Computed values

r2SCAN+rVV10//rev-vdW-DF2 gives CH<sub>2</sub>C(CH<sub>2</sub>)NCCHN* decomposition to CH<sub>2</sub>C(CH<sub>2</sub>)NC* + HCN* on an Ni-terminated δ-Ni<sub>2</sub>Si(100) slab with axes labelled so that b < a < c (remark: the same calculation in rev-vdW-DF2 missed its lab check) an intrinsic activation energy of the surface step, from the adsorbed reactant of 1.18 eV.

HSE06 predicts that near-interface oxygen vacancy in a-HfO<sub>2</sub>/a-In<sub>3</sub>GaZn<sub>2</sub>O<sub>8</sub> (within a-In<sub>3</sub>GaZn<sub>2</sub>O<sub>8</sub>, 3.9 Å beyond interface 2, first shell of 4 In) (remark: one site in one model; a metastable level; this method missed its lab check) has a thermodynamic charge-state transition energy (+1/0) measured from the valence band top of amorphous In<sub>3</sub>GaZn<sub>2</sub>O<sub>8</sub> of 1.24 eV, a depth of the (+1/0) defect level below the conduction band edge of amorphous In<sub>3</sub>GaZn<sub>2</sub>O<sub>8</sub> of 1.03 eV, a thermodynamic charge-state transition energy (+1/0) measured from the valence band top of amorphous HfO<sub>2</sub> of 1.36 eV and a depth of the (+1/0) defect level below the conduction band edge of amorphous HfO<sub>2</sub> of 4.20 eV.

rev-vdW-DF2//r2SCAN+rVV10 predicts that atomic O adsorbed on amorphous SiO2 with 4.1 F per nm² (adsorbate surface density 0.69 × 10¹⁸ m⁻²) (remark: not checked against measurements; distant slab atoms move, so it may depend on the cell's size; one small patch, and a learned potential made the glass; the surface is metastable, as it has a lower form; a bond of the surface opens) has an adsorption energy, negative when adsorption is favourable of -1.96 eV and an adsorption energy E<sub>ads</sub>, with ½ E(O<sub>2</sub>) as the adsorbate reference of 1.12 eV.

DD-r2SCAN gives interstitial nitrogen in wurtzite GaN (total spin moment of 1 μB in the 0 charge state and 0 μB in the -1 charge state) (remark: such values missed their lab check) a Franck–Condon relaxation energy in charge state 0 after a vertical transition from charge state -1 of 0.75 eV, a Huang–Rhys factor on the q = 0 potential energy surface, starting from the q = -1 structure of 14, a 1D effective phonon energy ħΩ, charge 0, 0/-1 CCD of 48 meV, a Franck–Condon relaxation energy in charge state -1 after a vertical transition from charge state 0 of 0.74 eV, a Huang–Rhys factor on the q = -1 potential energy surface, starting from the q = 0 structure of 14 and a 1D effective phonon energy ħΩ, charge -1, 0/-1 CCD of 47 meV.